Task: estimate the DFT (r2SCAN) result for a neutral oxygen monovacancy (next to 1 W) in alpha-tungstia (space group P4/nmm) (32-atom cell, W-rich).
Answer: E_f 1.24 eV

Task: estimate the PET-OMat-S (machine-learned potential) result for a neutral nitrogen interstitial defect in CoPd (space group R-3m) (32-atom cell, Pd-rich).
Answer: E_f 0.83 eV

Q: What does WC give for neutral antisite molybdenum on the tungsten sublattice in MoO6W (space group P4mm) (32-atom cell, from the pure elements) (remark: doubtful: it includes the strain energy of another functional's geometry)?
A: The E_f is 0.98 eV.

Task: estimate the DFT (PBE) result for rutile vanadium(IV) oxide (space group P42/mnm).
Answer: density of electronic states g(E) within roughly 0.2 eV on either side of the Fermi level 0.500 states/eV per atom, spin polarization near the Fermi level 99.60 % and maximum spin magnetic moment on a single atom 0.852 μ_B

Task: estimate the PBE+D3(BJ) result for a (001) slab of aluminium orthophosphate (AlPO4) (space group P21) (9.0 Å film).
Answer: computed band gap 4.03 eV
Measurements on bulk AlPO4 (phase not stated) find an optical gap of 8.1 eV.

Task: estimate the vdW-DF-cx result for KNaGa3 (space group I4/mmm).
Answer: volume per atom 26.0 Å³/atom

Task: estimate the DFT (PBE) result for a selenium-on-tellurium substitution (site 3 of 3) in Au2I2PTe3 (space group Pm) (under -1% of biaxial strain in the (001) plane (on the ordered crystal's own axes), 8.33% Se).
Answer: cell parameter a 4.537 Å, lattice parameter b 4.027 Å, unit-cell parameter c 13.20 Å, mean dopant–neighbour distance over the 3 closest atoms 2.580 Å and volumetric strain based on volume per atom -0.828 %

Q: What does EAM (force field) give for the (110) surface of CoPt2Ni (space group Pmmm) (4.3 Å film) (remark: doubtful)?
A: The surface energy σ is 2.38 J/m2.